With r2SCAN+rVV10, we obtain for Na2YPaSe4 (space group P2/m) a theoretical band gap with spin-orbit coupling of 0.00 eV.

With r2SCAN+rVV10, we obtain for Ca3AgSn3Bi2 (space group P-62m) a theoretical band gap with spin-orbit coupling of 0.00 eV.

Calculations on BaCa5Au6 (space group P2/m) with r2SCAN yield a theoretical band gap with spin-orbit coupling of 0.00 eV.

With r2SCAN, we obtain for ScHf4Ti (space group C2) a theoretical band gap with spin-orbit coupling of 0.00 eV.

Calculations on RbI2Br4 (space group Fddd) with r2SCAN+rVV10 yield a theoretical band gap with spin-orbit coupling of 0.00 eV.

With HSE06, we obtain for LaAl2B28 (space group P1) a theoretical band gap with spin-orbit coupling of 0.27 eV.

Calculations on Ti6IrN (space group P-1) with r2SCAN yield a theoretical band gap with spin-orbit coupling of 0.00 eV.

With r2SCAN, we obtain for Ti4C2SbAs (space group P-6m2) a theoretical band gap with spin-orbit coupling of 0.00 eV.

With r2SCAN, we obtain for PaSc3Ru3 (space group R3m) a theoretical band gap with spin-orbit coupling of 0.00 eV.

Calculations on RhInSb (space group F-43m) with r2SCAN yield a theoretical band gap with spin-orbit coupling of 0.00 eV.

With r2SCAN+rVV10, we obtain for Cs2AgAuTe2 (space group P-6m2) a theoretical band gap with spin-orbit coupling of 0.07 eV.

With HSE06, we obtain for La2Pt4As3P (space group P-4m2) a theoretical band gap with spin-orbit coupling of 0.00 eV.

Calculations on Y5PtZn4 (space group P4/mmm) with r2SCAN yield a theoretical band gap with spin-orbit coupling of 0.00 eV.

Calculations on Cu5Au (space group Cm) with r2SCAN yield a theoretical band gap with spin-orbit coupling of 0.00 eV.

Calculations on AmO2 (space group Fm-3m) with r2SCAN yield a theoretical band gap with spin-orbit coupling of 0.00 eV.

Calculations on Tl4SrMn3F12 (space group Im-3m) with r2SCAN+U yield a theoretical band gap with spin-orbit coupling of 2.39 eV.